Calculated properties

## bare (110) face of RuAl, Si atom (bonded to 2 H, and to 2 Ru and 2 Al of the surface) of intact adsorbed SiH3, at a coverage of 1.00/nm²
PBEsol ΔSCF on r2SCAN+rVV10 geometries results
remark: not checked against measurements; partly dissociated, with a bond stretched by over 18%; at best metastable, as a reacted form is lower
Si 2p3/2 binding energy shift relative to Si bonded to 4 H in gas-phase SiH4, with the work function of the adsorbate-free surface added: -2.78 eV

## β-Si3N4 (space group P63/m), Zn on Si's site, charge -2
r²SCAN results
Bader charge of one N atom 3.4 Å from the defect center: -2.33 e